crystal	system	functional	remark	E°_red (vs. SHE) [V]
aqueous half-reaction [MoOF4(H2O)]⁻ + H⁺ + e⁻ ⇌ [MoF4(OH)(H2O)]⁻	-	r²SCAN-D4/SMD//B3LYP-D4 with no outer waters	the same calculation in ωB97M-V/SMD missed its lab check; the method's mean absolute error on like measurements is 0.26 V	-0.70
aqueous half-reaction [RuOF3(OH)(H2O)] + 2 e⁻ ⇌ [RuF3(OH)3]²⁻	-	r²SCAN-D4/SMD//B3LYP-D4 with no outer waters and a literature proton hydration energy	the same calculation in ωB97M-V/SMD missed its lab check; the method's mean absolute error on like measurements is 0.26 V	0.93
aqueous half-reaction [VO(H2O)5]²⁺ + H⁺ + e⁻ ⇌ [V(OH)(H2O)5]²⁺	-	r²SCAN-D4/SMD//B3LYP-D4 with 12 explicit outer waters	the method's mean absolute error on like measurements is 0.30 V; a structure keeps a stray imaginary mode	0.13
aqueous half-reaction [Fe(C4H4O6)(H2O)4]⁺ + e⁻ ⇌ [Fe(C4H4O6)(H2O)3] + H2O	ligand, in any protonation state: L-tartrate	r²SCAN-D4/SMD//B3LYP-D4 with no outer waters and a literature proton hydration energy	the same calculation in ωB97M-V/SMD missed its lab check; the method's mean absolute error on like measurements is 0.26 V	0.26